First-principles data

Task: estimate the HSE06 result for Ni5Mo(100) surface (Cmmm) (7.1 Å film).
Answer: work function 4.69 eV

Task: estimate the PBEsol result for a neutral Pt-on-Hf antisite in Hf2Pt9Ga (P4/mmm) (24-atom cell).
Answer: density of states within about 0.4 eV of the Fermi energy 0.727 states/eV per atom

Q: What does HSE06 give for Mo2Ta2C3 (C2/m) (remark: doubtful: it includes the strain energy of another functional's geometry)?
A: The enthalpy of formation is -0.46 eV/atom.

Q: What does r2SCAN+SOC give for θ-TaN?
A: The density of states within about 0.4 eV of the Fermi energy is 0.034 states/eV per atom.